Calculated properties

Task: estimate the DFT (r2SCAN) result for an O atom (bonded to 2 Ga and 1 Zn; 3.61 Å from the defect) at an O vacancy (charge 0; the missing O was bonded to 1 Ga and 2 Zn; nearest metals Ga at 1.6 Å, Zn at 1.7 Å, Zn at 2.1 Å, Zn at 2.9 Å and Ga at 3.0 Å) in amorphous InGaZnO<sub>4</sub> with a low mass density of 5.24 g cm⁻³ (remark: such values missed their lab check; a learned potential made the glass; includes a lasting rearrangement of the glass).
Answer: ¹⁷O quadrupole coupling constant (C_Q) -4.02 MHz and electric field gradient asymmetry parameter 0.81

Q: What does HSE06 on r2SCAN geometries give for an O atom (bonded to 2 Ga and 1 Zn at 1.85 to 2.00 Å) in amorphous gallium zinc oxide with an atomic Ga:Zn ratio of 5:1 (sample 1, generated by quenching, no defect introduced) (remark: such values missed their lab check; a learned potential made the glass)?
A: The ¹⁷O quadrupole coupling constant (C_Q) is 5.41 MHz.

Task: estimate the HSE06 on r2SCAN geometries result for an O atom (bonded to 1 In and 3 Zn; 3.88 Å from the defect) at an O vacancy holding one H (charge -1; as H on metal; the missing O was bonded to 1 In and 2 Zn; nearest metals Zn at 1.8 Å, Zn at 2.0 Å, In at 2.2 Å, In at 3.2 Å and Zn at 3.3 Å) in amorphous In-Zn oxide (In:Zn = 1:2) (remark: such values missed their lab check; a learned potential made the glass; it may ionize in a larger cell; metals trap two of the electrons, and in HSE06 such forms are almost never as stable as charge +1).
Answer: ¹⁷O quadrupole coupling constant (C_Q) -1.75 MHz

Q: What does LAK on r2SCAN geometries give for an O atom (bonded to 3 In and 1 Zn at 2.00 to 2.16 Å) in amorphous phase of In-Ga-Zn-O with 5:1:3 cation stoichiometry (sample 1, generated by quenching, no defect introduced) (remark: such values missed their lab check; a learned potential made the glass)?
A: The ¹⁷O quadrupole coupling constant (C_Q) is -1.20 MHz.

Task: estimate the LAK on r2SCAN geometries result for an O atom (bonded to 1 In and 2 Ga; to 2 In and 2 Ga without the defect; 3.35 Å from the defect) at an O vacancy holding one H (charge -1; as H on metal; the missing O was bonded to 3 In and 1 Ga; nearest metals In at 1.7 Å, Ga at 2.2 Å, In at 2.2 Å, Ga at 2.5 Å and Ga at 3.5 Å) in amorphous indium gallium oxide with an atomic In:Ga ratio of 2:1 (remark: such values missed their lab check; a learned potential made the glass; metals trap two of the electrons, and in HSE06 such forms are almost never as stable as charge +1).
Answer: ¹⁷O quadrupole coupling constant (C_Q) 4.75 MHz

Q: What does DFT (r2SCAN) give for an O atom (bonded to 1 In and 3 Zn; 3.38 Å from the defect) at an O vacancy (charge +2; the missing O was bonded to 1 In, 1 Ga and 2 Zn; nearest metals Zn at 2.0 Å, Ga at 2.1 Å, In at 2.3 Å, Zn at 2.8 Å and Zn at 3.0 Å) in amorphous phase of In-Ga-Zn-O with 5:1:6 cation stoichiometry (remark: such values missed their lab check; a learned potential made the glass)?
A: The ¹⁷O quadrupole coupling constant (C_Q) is 2.73 MHz and the electric field gradient asymmetry parameter is 0.85.

Q: What does LAK on r2SCAN geometries give for an O atom (bonded to 1 In, 1 Ga and 2 Zn; 3.14 Å from the defect) at interstitial H (charge -1; as a hydroxyl; nearest metals Ga at 2.5 Å, Ga at 2.6 Å, Ga at 2.6 Å, Ga at 2.6 Å and In at 2.6 Å) in amorphous In-Ga-Zn oxide (In:Ga:Zn = 1:2:1) (remark: such values missed their lab check; a learned potential made the glass; metals trap two of the electrons, and in HSE06 such forms are almost never as stable as charge +1)?
A: The ¹⁷O quadrupole coupling constant (C_Q) is -2.27 MHz.

Task: estimate the HSE06 on r2SCAN geometries result for an O atom (bonded to 3 In and 1 Zn; 3.35 Å from the defect) (the higher in coupling of 2 such) at interstitial H (charge -1; as a hydroxyl; nearest metals Zn at 2.4 Å, Zn at 2.4 Å, Zn at 2.5 Å, In at 2.8 Å and In at 2.9 Å) in amorphous In-Ga-Zn oxide (In:Ga:Zn = 3:1:2) (remark: such values missed their lab check; a learned potential made the glass; metals trap two of the electrons, and in HSE06 such forms are almost never as stable as charge +1).
Answer: ¹⁷O quadrupole coupling constant (C_Q) 1.65 MHz

Q: What does LAK on r2SCAN geometries give for an O atom (bonded to 1 In, 1 Ga and 1 Zn; 2.52 Å from the defect) at an O vacancy holding one H (charge -1; as H on metal; the missing O was bonded to 1 In, 1 Ga and 2 Zn; nearest metals Ga at 1.5 Å, Zn at 1.9 Å, Zn at 2.6 Å, In at 2.7 Å and Ga at 3.6 Å) in amorphous phase of In-Ga-Zn-O with 1:3:2 cation stoichiometry (remark: such values missed their lab check; a learned potential made the glass; it may ionize in a larger cell; metals trap two of the electrons, and in HSE06 such forms are almost never as stable as charge +1)?
A: The ¹⁷O quadrupole coupling constant (C_Q) is 5.20 MHz.

Task: estimate the HSE06 on r2SCAN geometries result for an O atom (bonded to 1 In, 1 Ga and 1 Zn; 3.92 Å from the defect) at interstitial H (charge +1; as a hydroxyl; nearest metals Zn at 2.5 Å, In at 2.5 Å, In at 2.6 Å, Ga at 2.7 Å and In at 3.1 Å) in amorphous phase of In-Ga-Zn-O with 2:1:1 cation stoichiometry (remark: such values missed their lab check; a learned potential made the glass).
Answer: ¹⁷O quadrupole coupling constant (C_Q) 6.03 MHz

Q: What does LAK on r2SCAN geometries give for an O atom (bonded to 2 In and 2 Zn; 3.10 Å from the defect) at an O vacancy (charge 0; the missing O was bonded to 2 In and 1 Ga; nearest metals Ga at 1.4 Å, In at 1.8 Å, In at 2.3 Å, Zn at 2.7 Å and Zn at 3.4 Å) in amorphous In-Ga-Zn oxide (In:Ga:Zn = 4:2:3) (remark: such values missed their lab check; a learned potential made the glass)?
A: The ¹⁷O quadrupole coupling constant (C_Q) is -1.76 MHz.

Q: What does LAK on r2SCAN geometries give for an O atom (bonded to 2 In and 1 Ga; 3.30 Å from the defect) at an O vacancy (charge +2; the missing O was bonded to 3 In and 1 Ga; nearest metals In at 2.1 Å, In at 2.5 Å, In at 2.5 Å, Ga at 2.8 Å and Ga at 3.7 Å) in amorphous phase of In-Ga-Zn-O with 3:2:1 cation stoichiometry (remark: such values missed their lab check; a learned potential made the glass)?
A: The ¹⁷O quadrupole coupling constant (C_Q) is 5.70 MHz.

Task: estimate the DFT (r2SCAN) result for an O atom (bonded to 2 In and 1 Zn; 3.30 Å from the defect) at interstitial H (charge +1; as a hydroxyl; nearest metals In at 2.3 Å, Zn at 2.5 Å, In at 2.6 Å, Zn at 3.0 Å and In at 3.1 Å) in amorphous In-Ga-Zn oxide (In:Ga:Zn = 2:1:3) (remark: such values missed their lab check; a learned potential made the glass).
Answer: ¹⁷O quadrupole coupling constant (C_Q) 3.66 MHz and electric field gradient asymmetry parameter 0.71

Task: estimate the HSE06 on r2SCAN geometries result for an O atom (bonded to 3 Ga; 2.43 Å from the defect) at an O vacancy holding one H (charge +1; as H on metal; the missing O was bonded to 4 Ga; nearest metals Ga at 1.8 Å, Ga at 2.1 Å, Ga at 2.2 Å, Ga at 2.3 Å and Ga at 3.4 Å) in non-crystalline Ga<sub>2</sub>O<sub>3</sub> (remark: such values missed their lab check; a learned potential made the glass; the sign means little, as η is near 1).
Answer: ¹⁷O quadrupole coupling constant (C_Q) -4.99 MHz

Task: estimate the DFT (r2SCAN) result for an O atom (bonded to 3 In and 1 Zn; 2.70 Å from the defect) at interstitial H (charge -1; as a hydroxyl; nearest metals In at 2.6 Å, Zn at 2.6 Å, In at 2.7 Å, In at 2.8 Å and Zn at 2.9 Å) in amorphous phase of In-Ga-Zn-O with 10:1:1 cation stoichiometry (remark: such values missed their lab check; a learned potential made the glass; it may ionize in a larger cell; metals trap two of the electrons, and in HSE06 such forms are almost never as stable as charge +1).
Answer: ¹⁷O quadrupole coupling constant (C_Q) -2.09 MHz and electric field gradient asymmetry parameter 0.13

Q: What does HSE06 on r2SCAN geometries give for an O atom (bonded to 2 In and 1 Ga; 3.42 Å from the defect) at an O vacancy holding two H (charge +2; as one H on metal and a hydroxyl; the missing O was bonded to 1 In and 2 Ga; nearest metals Ga at 1.7 Å, Ga at 2.2 Å, In at 2.4 Å, In at 3.2 Å and Ga at 3.4 Å) in amorphous indium gallium oxide with an atomic In:Ga ratio of 3:1 (remark: such values missed their lab check; a learned potential made the glass; includes a lasting rearrangement of the glass)?
A: The ¹⁷O quadrupole coupling constant (C_Q) is 5.75 MHz.

Task: estimate the LAK on r2SCAN geometries result for an O atom (bonded to 1 In and 2 Ga; 3.47 Å from the defect) at interstitial H (charge -1; as H on metal; nearest metals In at 1.8 Å, Ga at 1.9 Å, Ga at 3.2 Å, In at 3.3 Å and Ga at 3.7 Å) in amorphous indium gallium oxide with an atomic In:Ga ratio of 1:2 (remark: such values missed their lab check; a learned potential made the glass; usually not the lowest form at this charge).
Answer: ¹⁷O quadrupole coupling constant (C_Q) 6.11 MHz

Q: What does DFT (r2SCAN) give for an O atom (bonded to 3 In and 1 Zn; 3.02 Å from the defect) at an O vacancy holding one H (charge +1; as H on metal; the missing O was bonded to 3 In and 1 Ga; nearest metals In at 2.2 Å, In at 2.3 Å, Zn at 2.8 Å, In at 2.8 Å and Ga at 3.3 Å) in amorphous phase of In-Ga-Zn-O with 4:1:1 cation stoichiometry (remark: such values missed their lab check; a learned potential made the glass)?
A: The ¹⁷O quadrupole coupling constant (C_Q) is 2.98 MHz and the electric field gradient asymmetry parameter is 0.25.

Task: estimate the HSE06 on r2SCAN geometries result for an O atom (bonded to 4 In; to 3 In without the defect; 3.24 Å from the defect) at interstitial H (charge -1; as H on metal; nearest metals Zn at 1.6 Å, In at 1.9 Å, Zn at 2.4 Å, Zn at 2.7 Å and In at 2.8 Å) in amorphous indium zinc oxide with an atomic In:Zn ratio of 1:1 (remark: such values missed their lab check; a learned potential made the glass; usually not the lowest form at this charge).
Answer: ¹⁷O quadrupole coupling constant (C_Q) 3.80 MHz

Task: estimate the DFT (r2SCAN) result for an O atom (bonded to 1 In and 2 Ga at 1.84 to 2.11 Å) in amorphous In-Ga-Zn oxide (In:Ga:Zn = 2:2:1) (defect-free, quenched sample 4) (remark: such values missed their lab check; a learned potential made the glass).
Answer: ¹⁷O quadrupole coupling constant (C_Q) 6.68 MHz and electric field gradient asymmetry parameter 0.42

Q: What does DFT (r2SCAN) give for an O atom (bonded to 2 In and 1 Ga; 3.45 Å from the defect) at interstitial H (charge -1; as a hydroxyl; nearest metals In at 2.7 Å, In at 2.8 Å, In at 2.9 Å, Ga at 2.9 Å and Zn at 3.1 Å) in amorphous phase of In-Ga-Zn-O with 3:1:1 cation stoichiometry (remark: such values missed their lab check; a learned potential made the glass; it may ionize in a larger cell; metals trap two of the electrons, and in HSE06 such forms are almost never as stable as charge +1; includes a lasting rearrangement of the glass)?
A: The ¹⁷O quadrupole coupling constant (C_Q) is 5.65 MHz and the electric field gradient asymmetry parameter is 0.46.

Q: What does HSE06 on r2SCAN geometries give for an O atom (bonded to 2 In, 1 Ga and 1 Zn; to 1 In, 1 Ga and 1 Zn without the defect; 3.12 Å from the defect) at an O vacancy holding one H (charge -1; as H on metal; the missing O was bonded to 2 Ga and 1 Zn; nearest metals Zn at 1.7 Å, Ga at 1.8 Å, Ga at 2.6 Å, Zn at 2.9 Å and In at 3.2 Å) in amorphous phase of In-Ga-Zn-O with 2:1:2 cation stoichiometry (remark: such values missed their lab check; a learned potential made the glass; it may ionize in a larger cell; metals trap two of the electrons, and in HSE06 such forms are almost never as stable as charge +1; includes a lasting rearrangement of the glass)?
A: The ¹⁷O quadrupole coupling constant (C_Q) is -2.79 MHz.

Q: What does LAK on r2SCAN geometries give for an O atom (neighbours Ga at 1.85 Å (which has 4 O), Zn at 1.89 Å (4 O), In at 2.05 Å (5 O); 3.82 Å from the defect) at an O vacancy (charge +2; the missing O was bonded to 1 In and 2 Ga; nearest metals Ga at 1.7 Å, Ga at 2.1 Å, In at 2.8 Å, Zn at 3.0 Å and Ga at 3.4 Å) in amorphous In-Ga-Zn oxide (In:Ga:Zn = 1:4:1) (remark: such values missed their lab check; a learned potential made the glass)?
A: The ¹⁷O quadrupole coupling constant (C_Q) is 4.82 MHz and the electric field gradient asymmetry parameter is 0.28.

Task: estimate the DFT (r2SCAN) result for an O atom (bonded to 3 Ga at 1.88 to 1.91 Å) in amorphous gallium zinc oxide with an atomic Ga:Zn ratio of 2:1 (sample 2, generated by quenching, no defect introduced) (remark: such values missed their lab check; a learned potential made the glass).
Answer: ¹⁷O quadrupole coupling constant (C_Q) 6.29 MHz and electric field gradient asymmetry parameter 0.13

Task: estimate the LAK on r2SCAN geometries result for an O atom (bonded to 3 In and 1 Ga; to 2 In and 2 Ga without the defect; 2.51 Å from the defect) at interstitial H (charge -1; as H on metal; nearest metals Ga at 1.7 Å, Ga at 2.2 Å, In at 2.3 Å, In at 2.9 Å and Ga at 3.1 Å) in amorphous In-Ga oxide (In:Ga = 1:1) (remark: such values missed their lab check; a learned potential made the glass; usually not the lowest form at this charge; includes a lasting rearrangement of the glass).
Answer: ¹⁷O quadrupole coupling constant (C_Q) 2.38 MHz